r2SCAN meta-GGA gives rhombohedral ordered In0.375Ga0.625P0.25As0.75 (No. 160) (-0.8% biaxial strain in the (0001) plane) an out-of-plane strain normal to (0001) of 0.390 %.
PBEsol on HSE06 bands + SOC gives monoclinic ordered In0.5Ga0.5S0.5Se0.5 (No. 8) (-0.75% biaxial strain in the (001) plane) a spherically averaged electron mobility μ_n (300 K) of 186.1 cm²/(V s), an electron mobility (strain-plane average, 300 K) of 208.5 cm²/(V s), an electron mobility perpendicular to the strained plane at 300 K of 141.2 cm²/(V s), a hole mobility μ_h at 300 K (averaged over directions) of 59.43 cm²/(V s), a hole mobility at 300 K averaged over directions in the strained plane of 77.17 cm²/(V s) and a hole mobility μ_⊥ at 300 K (perpendicular to the strain plane) of 23.95 cm²/(V s).
MACE-MPA-0 (machine-learned potential) predicts that rhombohedral MnSe2Zn (No. 166) (remark: not the ground state; without LO-TO splitting) has a highest optical phonon frequency at Γ of 179 cm⁻¹.
r²SCAN+D3(BJ) predicts that SrCu2Sn2 (C2/m) has a DOS within ~0.2 eV of E_F of 0.378 states/eV per atom.